| formula | space group | functional | spectral reflectance R(λ) at 450 nm [%] | spectral reflectance R(λ) at 550 nm [%] | spectral reflectance R(λ) at 633 nm [%] | spectral reflectance R(λ) at 650 nm [%] |
|---|---|---|---|---|---|---|
| SrPtSb | P63/mmc | r2SCAN+rVV10 | 37 | 44 | 55 | 55 |
| intermetallic Mg2HfFeRh4 | P4/mmm, #123 | r2SCAN meta-GGA | 55 | 52 | 54 | 55 |
| intermetallic TiTa2W3 | P4/mmm, #123 | r2SCAN meta-GGA | 48 | 46 | 50 | 52 |
| CrNiAs (chromium nickel arsenide) | P-62m, #189 | r2SCAN meta-GGA | 42 | 47 | 49 | 49 |